DFT results

## monoclinic copper aluminum germanide (Cu8Al2Ge) (C2/m, no. 12)
r²SCAN results
size of the Ge NMR quadrupolar coupling C_Q: 7.36 MHz
highest Ge NQR frequency: 1.20 MHz

## orthorhombic YRhZn2 intermetallic (Cmcm, no. 63)
r²SCAN results
size of the Zn NMR quadrupolar coupling C_Q: 6.08 MHz
highest Zn NQR frequency: 1.70 MHz

## monoclinic Cs6SI2Br2 (C2/m, no. 12)
r2SCAN+rVV10 results
size of the I NMR quadrupolar coupling C_Q: 16.7 MHz
highest I NQR frequency: 4.52 MHz
Br-site V_zz: 0.56 ×10²¹ V/m²
quadrupole asymmetry parameter for bromine: 0.18
size of the Br NMR quadrupolar coupling C_Q: 4.18 MHz
highest Br NQR frequency: 2.10 MHz

## cubic copper zinc cobalt oxide (Cu3ZnCo4O12) (Im-3, no. 204)
r2SCAN+U results
size of the Zn NMR quadrupolar coupling C_Q: 0.596 MHz
highest Zn NQR frequency: 0.179 MHz
Co-site V_zz: -1.05 ×10²¹ V/m²
quadrupole asymmetry parameter for cobalt: 0.49
size of the Co NMR quadrupolar coupling C_Q: 10.7 MHz
highest Co NQR frequency: 2.24 MHz

## orthorhombic ordered Cs0.5Li0.5YS2 (Cmcm, no. 63)
r2SCAN+rVV10 results
size of the Li NMR quadrupolar coupling C_Q: 0.083 MHz
highest Li NQR frequency: 0.042 MHz
Y-site V_zz: 1.97 ×10²¹ V/m²
quadrupole asymmetry parameter for yttrium: 0.75

## orthorhombic Sc2Ag3Ga2 intermetallic (Cmmm, no. 65)
r²SCAN results
size of the Ga NMR quadrupolar coupling C_Q: 14.4 MHz
highest Ga NQR frequency: 7.41 MHz

## hexagonal scandium titanium silicide (ScTiSi) (P-62m, no. 189)
r²SCAN results
size of the Ti NMR quadrupolar coupling C_Q: 14.3 MHz
highest Ti NQR frequency: 3.05 MHz

## orthorhombic AuLaSrSe2S (Cmcm, no. 63)
r2SCAN+rVV10 results
size of the S NMR quadrupolar coupling C_Q: 12.8 MHz
highest S NQR frequency: 7.30 MHz

## rhombohedral ZnC2S2O6F6 (R-3, no. 148)
r2SCAN+rVV10 results
size of the O NMR quadrupolar coupling C_Q: 7.97 MHz
highest O NQR frequency: 2.37 MHz
F-site V_zz: 27.7 ×10²¹ V/m²
quadrupole asymmetry parameter for fluorine: 0.02

## triclinic C15H12N2OS (P-1, no. 2)
r2SCAN+rVV10 results
size of the S NMR quadrupolar coupling C_Q: 35.4 MHz
highest S NQR frequency: 19.2 MHz

## tetragonal BaZn2Ga2 intermetallic (I4/mmm, no. 139)
r²SCAN results
size of the Zn NMR quadrupolar coupling C_Q: 5.66 MHz
highest Zn NQR frequency: 1.70 MHz
Ga-site V_zz: 2.33 ×10²¹ V/m²
quadrupole asymmetry parameter for gallium: 0.00
size of the Ga NMR quadrupolar coupling C_Q: 9.65 MHz
highest Ga NQR frequency: 4.82 MHz

## CaPtGa2 (Cmcm)
r²SCAN results
size of the Ga NMR quadrupolar coupling C_Q: 24.5 MHz
highest Ga NQR frequency: 12.3 MHz

## tetragonal MgPt6In intermetallic (P4/mmm, no. 123)
r²SCAN results
size of the In NMR quadrupolar coupling C_Q: 20.6 MHz
highest In NQR frequency: 3.43 MHz

## tetragonal MnGa intermetallic (I4/mmm, no. 139)
r²SCAN results
size of the Ga NMR quadrupolar coupling C_Q: 29.0 MHz
highest Ga NQR frequency: 14.5 MHz

## tetragonal MgNi4Zn8 intermetallic (I4/mmm, no. 139)
r²SCAN results
size of the Ni NMR quadrupolar coupling C_Q: 12.2 MHz
highest Ni NQR frequency: 6.17 MHz

## tetragonal strontium copper antimonide (SrCuSb2) (P4/nmm, no. 129)
r2SCAN+rVV10 results
size of the Cu NMR quadrupolar coupling C_Q: 0.293 MHz
highest Cu NQR frequency: 0.147 MHz

## tetragonal Mg2NiPd intermetallic (P4/mmm, no. 123)
r²SCAN results
size of the Ni NMR quadrupolar coupling C_Q: 3.60 MHz
highest Ni NQR frequency: 1.80 MHz
Pd-site V_zz: 3.51 ×10²¹ V/m²
quadrupole asymmetry parameter for palladium: 0.00
size of the Pd NMR quadrupolar coupling C_Q: 56.0 MHz
highest Pd NQR frequency: 16.8 MHz

## monoclinic rubidium calcium cadmium bromide (RbCaCdBr5) (C2/c, no. 15)
r2SCAN+rVV10 results
size of the Ca NMR quadrupolar coupling C_Q: 2.31 MHz
highest Ca NQR frequency: 0.493 MHz
Cd-site V_zz: -4.04 ×10²¹ V/m²
quadrupole asymmetry parameter for cadmium: 0.54

## monoclinic cesium sodium thallium bromide (Cs2NaTl3Br6) (C2/m, no. 12)
r2SCAN+rVV10 results
size of the Na NMR quadrupolar coupling C_Q: 1.05 MHz
highest Na NQR frequency: 0.553 MHz

## monoclinic cesium strontium neptunium oxide (Cs2Sr2NpO6) (C2/m, no. 12)
r2SCAN+U results
size of the Sr NMR quadrupolar coupling C_Q: 66.8 MHz
highest Sr NQR frequency: 11.1 MHz

## rhombohedral calcium arsenide (Ca3As2) (R-3c, no. 167)
r2SCAN+rVV10 results
size of the As NMR quadrupolar coupling C_Q: 8.43 MHz
highest As NQR frequency: 4.21 MHz

## TlSe-type In0.5Ga0.5Se
r2SCAN+rVV10 results
size of the Ga NMR quadrupolar coupling C_Q: 1.07 MHz
highest Ga NQR frequency: 0.536 MHz
Se-site V_zz: -12.0 ×10²¹ V/m²
quadrupole asymmetry parameter for selenium: 0.04

## CaReO3 (Imm2)
r²SCAN results
size of the Re NMR quadrupolar coupling C_Q: 1352 MHz
highest Re NQR frequency: 363 MHz

## CaRu2C2 (I4/mmm)
r²SCAN results
size of the Ru NMR quadrupolar coupling C_Q: 132 MHz
highest Ru NQR frequency: 39.5 MHz
C-site V_zz: 1.62 ×10²¹ V/m²
quadrupole asymmetry parameter for carbon: 0.00

## monoclinic ordered Na1.5Li0.5TcO3 (C2/m, no. 12)
r²SCAN results
size of the Tc NMR quadrupolar coupling C_Q: 5.97 MHz
highest Tc NQR frequency: 0.995 MHz

## monoclinic SnFeLaCaO6 (Pc, no. 7)
r2SCAN+U results
size of the La NMR quadrupolar coupling C_Q: 61.4 MHz
highest La NQR frequency: 13.0 MHz
Fe-site V_zz: 0.52 ×10²¹ V/m²
quadrupole asymmetry parameter for iron: 0.90
Sn-site V_zz: 1.29 ×10²¹ V/m²
quadrupole asymmetry parameter for tin: 0.92

## ZrNiRhCu (Pmmm)
r²SCAN results
size of the Cu NMR quadrupolar coupling C_Q: 14.3 MHz
highest Cu NQR frequency: 7.84 MHz

## Hf2BTe (R-3m)
r²SCAN results
size of the B NMR quadrupolar coupling C_Q: 0.094 MHz
highest B NQR frequency: 0.047 MHz
Te-site V_zz: 9.45 ×10²¹ V/m²
quadrupole asymmetry parameter for tellurium: 0.00

## tetragonal hafnium rhodium gallium boride (Hf2Rh5GaB2) (P4/mbm, no. 127)
r²SCAN results
size of the Ga NMR quadrupolar coupling C_Q: 7.95 MHz
highest Ga NQR frequency: 3.97 MHz
B-site V_zz: -0.43 ×10²¹ V/m²
quadrupole asymmetry parameter for boron: 0.20
size of the B NMR quadrupolar coupling C_Q: 0.418 MHz
highest B NQR frequency: 0.210 MHz

## CrTa2O6 (P42/mnm)
r2SCAN+U results
size of the Ta NMR quadrupolar coupling C_Q: 854 MHz
highest Ta NQR frequency: 176 MHz

## BaIn2Sn2 (I4/mmm)
r²SCAN results
size of the In NMR quadrupolar coupling C_Q: 44.0 MHz
highest In NQR frequency: 7.33 MHz
Sn-site V_zz: 8.70 ×10²¹ V/m²
quadrupole asymmetry parameter for tin: 0.00

## La2MnTiS6 (P21/c)
r²SCAN results
size of the Mn NMR quadrupolar coupling C_Q: 19.3 MHz
highest Mn NQR frequency: 5.40 MHz
Ti-site V_zz: 2.05 ×10²¹ V/m²
quadrupole asymmetry parameter for titanium: 0.21
size of the Ti NMR quadrupolar coupling C_Q: 12.3 MHz
highest Ti NQR frequency: 2.62 MHz